DFT results

DFT (PBEsol) gives In₄Al₄AsN₇ in P3m1 an alloy formation enthalpy from the P3m1 parent compounds InAlN₂ and InAlAs₂ of 112.3 meV/atom.